r2SCAN gives Sr2GeO4 (Ama2) an isochoric specific heat at 298 K of 0.448 J/(g K).